Computed values

Crystal  Space group  experimental value  Functional  Mean electron mass [m_e]
β-CuI  P-3m1, no. 164  CuI (F-43m): electron mass 0.33 m_e  r2SCAN+rVV10  0.25
KLiZnO2  P3m1, no. 156  -  r2SCAN  0.36
Li4FeSb2  P4/nmm, no. 129  -  r2SCAN  1.14
half-Heusler ScAuSn  -  -  r2SCAN+rVV10  0.53
zinc blende MnTe  -  -  r2SCAN+rVV10  1.33
KNa2BO3  Pmmn, no. 59  -  r2SCAN  0.52
Bi2S2IBr  Pmm2, no. 25  -  r2SCAN+rVV10  0.22
otavite (CdCO3)  -  -  r2SCAN  0.60
Cd6Se5Br2  I-4m2, no. 119  -  r2SCAN+D4  0.16
B3AsP2  R3m, no. 160  -  r2SCAN  0.35
Ac2ZnO4  Cmce, no. 64  -  r2SCAN  0.60
Mg3ScO3N  P4/mmm, no. 123  -  r2SCAN  0.29
TlAlO2  Pnma, no. 62  -  r2SCAN  0.54
Lu2CCl2  P3m1, no. 156  -  r2SCAN+rVV10  0.65
InZrS3Cl  P21/m, no. 11  -  r2SCAN+rVV10  0.61
Li5SbO5  C2/m  -  r2SCAN  0.56